Calculated properties

## beta-carborundum, $\mathrm{Be_{Si}}$, 3C polytype, charge 0, spin 1, about C2v symmetry, nucleus: C with 4 Si at 1.89 to 1.90 Å, 3.0 Å from the atom with the most spin, mean of 2 alike
DD-PBE0 on HSE06 geometries results
¹³C isotropic hyperfine parameter a$_{iso}$: 4.93 MHz
b(¹³C) (where A∥ = a + 2b): 2.77 MHz
Voronoi spin population of the atom: 0.050 electrons

## C (space group Fd-3m), Mg on C's site next to O on C's site, charge +2, spin 1, about C3v symmetry, nucleus: C with 4 C at 1.52 to 1.55 Å, 2.32 Å from the atom with the most spin, mean of 3 alike
DD-PBE0 on HSE06 geometries results
¹³C isotropic hyperfine parameter a$_{iso}$: 11.6 MHz
b(¹³C) (where A∥ = a + 2b): 2.58 MHz
Voronoi spin population of the atom: 0.037 electrons